DFT results

CGe₂Mo₂Y (P4/mmm) | r2SCAN | spectral position of the reflectivity minimum 480 nm | dip reflectivity R_dip 44 %
Al₄Cr (I4/m) | r2SCAN | ⟨V_Bader⟩(Cr) 15.7 Å3 | ⟨V_Bader⟩(Al) 14.9 Å3
C3HAg2N3O3 (C2/c) | r2SCAN+rVV10 | shortest N–H distance 1.03 Å | shortest C–O distance 1.25 Å | shortest C–N distance 1.35 Å | shortest Ag–N distance 2.09 Å | shortest Ag–O distance 2.21 Å
Ni₅Pt₂ (C2/m) | r2SCAN | B_0 224 GPa
NbRh₆Ti₅ (Immm) | r2SCAN | cell volume per atom 14.8 Å³ per atom
InRhSnSr (R3m) | r2SCAN | ⟨q_Bader⟩(Sr) 1.37 e | ⟨q_Bader⟩(Rh) -1.09 e | ⟨q_Bader⟩(In) -0.02 e | ⟨q_Bader⟩(Sn) -0.26 e
Al₂NbPd₉ (P4/mmm) | r2SCAN | niobium 4d occupation number per atom 3.9 | centre of gravity of the occupied Nb 4d states with respect to the Fermi energy -3.24 eV | palladium 4d occupation number per atom 9.3 | centre of gravity of the occupied Pd 4d states with respect to the Fermi energy -3.02 eV | aluminum 3p occupation number per atom 1.9 | centre of gravity of the occupied Al 3p states with respect to the Fermi energy -3.87 eV
Li4FeW3O12 (P2) | r2SCAN+U | enthalpy of formation -2.22 eV per atom
O₈TiZr₃ (I-42m) | r2SCAN | ⟨V_Bader⟩(Zr) 9.8 Å3 | ⟨V_Bader⟩(Ti) 7.3 Å3 | ⟨V_Bader⟩(O) 12.0 Å3
AlAu₂GaLa (P4/nmm) | r2SCAN | plasma frequency ω_p 5.03 eV | Fermi-surface rms average of v_F 6.20 ×10⁵ m/s | ρ·λ 13.1 ×10⁻¹⁶ Ω m² | plasma frequency along the direction where it is lowest 4.51 eV | maximum plasma frequency 5.27 eV | resistivity × MFP along the best axis 11.8 ×10⁻¹⁶ Ω m²
FeIr₄Ru₄ (I4/mmm) | r2SCAN | interband part of Im ε(ω) at a photon energy of 3 eV 24 | interband part of Im ε(ω) at a photon energy of 5 eV 6.6
cubic perovskite BaBiO₃ | r2SCAN | lightness in the CIE L*a*b* color space 25 | a* value -5 | b* coordinate in CIELAB colour space -26 | CIELAB chroma 27
Ba₃Fe₂O₉Sc (P-3m1) | r2SCAN+U | main component V_zz of the EFG tensor at Fe 0.69 ×10²¹ V/m² | η of the EFG at Fe 0.00 | main component V_zz of the EFG tensor at Sc -0.30 ×10²¹ V/m² | η of the EFG at Sc 0.00 | magnitude of the Sc quadrupole coupling constant 1.60 MHz | position of the highest-frequency peak in the scandium NQR spectrum 0.343 MHz
As₂GeRh₃Sc₃ (P-62m) | r2SCAN | maximum ρλ over the transport axes 25.6 ×10⁻¹⁶ Ω m²
TeS2O8 (C2/m) | r2SCAN+rVV10 | m_e* 1.00 mₑ
MnNi₃ (Cmmm) | r2SCAN | site-resolved magnetic moment (Mn) 3.52 μ_B; vs experimental value: MnNi3 (Cu3Au type, ordered, Pm-3m): ordered moment = 3.18 μB (for Mn, 298 K, neutron diffraction)
Co₃HTi (Pm-3m) | r2SCAN | bare intraband plasma frequency ħω_p 3.60 eV | first (lowest) plasmon energy 14.05 eV | solar-weighted absorptance of an optically thick sample 39 % | visible light transmittance of a 10 nm film 7 % | mean imaginary part of the interband dielectric function from 800 to 2500 nm 15
HfPd₅Sn (P4/mmm) | r2SCAN | single-crystal elastic constant C11 215 GPa | single-crystal elastic constant C12 123 GPa | single-crystal elastic constant C13 137 GPa | single-crystal elastic constant C33 196 GPa | single-crystal elastic constant C44 80.3 GPa | single-crystal elastic constant C66 75.6 GPa
K₂Fe(SO₄)₂·2H₂O (P-1) | r2SCAN+U | sulfur 3p occupation number per atom 1.2 | occupied S 3p band center relative to the valence band maximum -7.54 eV | oxygen 2p occupation number per atom 5.0 | occupied O 2p band center relative to the valence band maximum -4.55 eV
MoNiO₉P₂ (Pnma) | r2SCAN+U | nickel 3d occupation number per atom 8.2 | occupied Ni 3d band center relative to the valence band maximum -2.75 eV | molybdenum 4d occupation number per atom 3.3 | occupied Mo 4d band center relative to the valence band maximum -5.46 eV | phosphorus 3p occupation number per atom 1.0 | occupied P 3p band center relative to the valence band maximum -5.80 eV
Au₇Ca₃Ga₄ (C2/m) | r2SCAN | width of the hyperbolic region 0.00 eV | mean imaginary part of the interband dielectric function from 800 to 2500 nm 45
AlGa₃Se₄ (P6₃mc) | r2SCAN | r2SCAN band gap without spin-orbit coupling 1.49 eV
RaMn(PO4)2 (C2/m) | HSE06 | computed energy band gap 3.40 eV
IrMn₃ (P4/mmm) | r2SCAN | ⟨V_Bader⟩(Mn) 11.5 Å3 | ⟨V_Bader⟩(Ir) 21.0 Å3
Hf₃Ni₂Rh (Cmmm) | r2SCAN | interband part of Im ε(ω) at a photon energy of 0.5 eV 80 | interband part of Im ε(ω) at a photon energy of 0.75 eV 51 | interband part of Im ε(ω) at a photon energy of 1 eV 41 | interband part of Im ε(ω) at a photon energy of 1.25 eV 25 | interband part of Im ε(ω) at a photon energy of 1.5 eV 17 | interband part of Im ε(ω) at a photon energy of 2 eV 12
BeInF3 (Pnma) | r2SCAN | magnitude of the In quadrupole coupling constant 53.8 MHz | position of the highest-frequency peak in the indium NQR spectrum 8.30 MHz
Ba₂F₆ORu (Cc) | r2SCAN shifted to the HSE06 gap (remark: The value of refractive_index_at_long_wavelengths lies beyond what a crystal can have, so it's doubtful) | index of refraction for c-polarized light (589 nm) 0.09 | index of refraction for 589 nm light polarized perpendicular to the bc-plane 1.71 | index of refraction along b at a wavelength of 589 nm 1.72
F₆Fr₂Pt (P-3m1) | r2SCAN | ⟨V_Bader⟩(Fr) 37.2 Å3 | ⟨V_Bader⟩(Pt) 12.2 Å3 | ⟨V_Bader⟩(F) 15.3 Å3
Pt₆UY (P4/mmm) | r2SCAN | ⟨V_Bader⟩(Y) 12.4 Å3 | ⟨V_Bader⟩(U) 16.3 Å3 | ⟨V_Bader⟩(Pt) 18.5 Å3
BaCa3Ge2 (Pmc21) | HSE06 | computed E_g (direct) 0.71 eV | bandgap calculated with spin–orbit coupling (SOC) 0.70 eV
Mg3Pt3CuZn2 (P-62m) | r2SCAN | DOS(E_F) 0.26 per eV per atom
NiZr₃ (Cmcm) | r2SCAN | lightness in the CIE L*a*b* color space 82 | a* value -2 | b* coordinate in CIELAB colour space 2 | CIELAB chroma 3